Computed values

InGeTe2 (space group R-3m), under biaxial strain of -1.5% in the (0001) plane by PET-OMAD-S (machine-learned potential) (remark: without LO-TO splitting) => top optical phonon 154 cm⁻¹